formula	case	method	net spin magnetization summed over all Mo sites [electrons]	net spin magnetization summed over all O sites [electrons]	net spin magnetization summed over all Zr sites [electrons]
m-zirconia	Mo_Zr center, charge state -1, total spin 3/2, approximate point group C1	PBEsol on HSE06 geometries	2.26	0.57	0.17